Computed values

r²SCAN run on Cu₂InRh [P4/mmm] finished: N(E) within ~0.4 eV of E_F = 0.270 states/eV per atom
SevenNet-l3i5 (machine-learned potential) run on Hf₂N₄TiV [R3̄m] finished: C44 = 121.8 GPa, Poisson's ratio (Voigt–Reuss–Hill average) = 0.321, longitudinal wave speed c_L in a polycrystal = 6.215 km s⁻¹, aggregate shear-wave velocity V_S = 3.189 km s⁻¹, Debye temperature from elastic constants = 486.8 K
r²SCAN run on TiTaN [P3m1] finished: a-axis lattice constant = 3.026 Å, unit-cell edge length c = 4.835 Å
r²SCAN run on ordered In₀.₇₅Al₀.₂₅P [I4̄2m] finished: a-axis lattice constant = 5.795 Å, unit-cell edge length c = 11.56 Å
HSE06 run on AlCuPt(112̄0) slab [P3̄m1], 8.5 Å thin film finished: N(E) within ~0.2 eV of E_F = 0.278 states/eV per atom
EAM (force field) run on CoW₂(101) slab [I4/mcm], 3.7 Å thin film finished: specific surface energy = 2.65 J/m²
r²SCAN run on AgMgSr, (100) slab, film thickness ~9 Å, plane indexed on the ordered lattice, Cu replacing the outermost Ag atoms finished: N(E) within ~0.2 eV of E_F = 0.544 states/eV per atom
PET-OMat-S (machine-learned potential) run on Ba₂GaTe₄ [P2₁/m], P on the Te site (PTe) (site 2 of 3), 1 of 16 replaced (remark: doubtful: the cells may differ in a second way, such as a distortion that only some of them made, so their differences needn't come from the stated change) finished: substitutional energy = 1.56 eV
LDA run on In₆LaY₂(101̄0) slab [P6/mmm], 14.7 Å thin film (remark: doubtful) finished: N(E) within ~0.2 eV of E_F = 0.621 states/eV per atom
PBEsol run on N₂ScZr [P4/mmm], Mo on the Sc site (MoSc), 1 of 8 replaced finished: substitutional energy = 3.48 eV
HSE06+D3(BJ) run on ordered HfSe₁.₅Te₀.₅ [Cm], neutral interstitial Cu (Cuᵢ), cell size N_atoms = 36 finished: computed largest energy gap near the Fermi level = 0.383 eV, computed energy gap between occupied and unoccupied states = 0.000 eV
HSE06 run on LiO₃Sb(112̄0) slab [R3̄c], 10.4 Å thin film finished: ionisation energy = 8.60 eV
HSE03 run on Cu₂OTi₄ [Fd3̄m], Li on the Cu site (LiCu), 1 of 8 replaced finished: N(E) within ~0.4 eV of E_F = 0.431 states/eV per atom, spin polarisation in the vicinity of the Fermi level = -8.25 %, total spin magnetic moment of the cell = 6.989 Bohr magnetons, maximum spin magnetic moment on a single atom = 0.594 Bohr magnetons
r2SCAN+D3(BJ) run on NbS₂Se₂Sn₂Te₂ [Cm] finished: volume = 27.2 Å³ per atom
PBEsol run on Ge₆Os₇Sc₄ [Im3̄m], Ta on the Sc site (TaSc), 1 of 8 replaced finished: substitutional energy = 0.90 eV
MS-B86bl run on B₂TiW(110) slab [Amm2], 5.5 Å thin film finished: workfunction = 4.21 eV
MACE-MPA-0 (machine-learned potential) run on In4GaAlN6 [P3], neutral N vacancy (next to 1 Ga and 3 In), 36-atom cell, from the pure elements finished: E_f = 1.23 eV
BLYP run on K3CrH6 [Fm-3m], (110) surface, 8.9 Å film finished: computed energy band gap = 1.72 eV
r²SCAN run on AgAu₃Hg₄Se₄ [P1̄] (remark: doubtful: it relaxed to a cell whose proportions differ from the given one's by over 8%) finished: directionally averaged hole effective mass (harmonic mean) = 0.375 m_0
TM run on AgBaO₆SbSr [I4̄] finished: volume = 14.0 Å³ per atom
HISS+SOC run on CsTlTe [P3m1], (11-20) surface, 12.4 Å film finished: electron affinity = 2.46 eV
r²SCAN run on Ti2TaBi [P4/mmm], (110) surface, 9.8 Å film finished: mean distance to the closest neighbouring atom = 2.787 Å, vertical distance between the film's topmost and bottommost nuclei = 8.375 Å, minimum nearest-neighbour distance = 2.672 Å
r²SCAN run on chalcopyrite CdGeAs2 [I-42d], N substituting for As, 1 in 16 finished: computed energy gap between occupied and unoccupied states = 0.037 eV
HSE06 run on ordered Nb₃Te₀.₅S₀.₅ [Pm3̄] finished: formation energy from the elements = -0.24 eV per atom